P at the Ir Σ3 (112)[1-10] symmetric tilt GB (fcc), 0.72 nm² per solute atom; r2SCAN meta-GGA (remark: this method missed its lab check); energy change on moving the solute from a substitutional site in bulk Ir to the most stable segregation site: -1.37 eV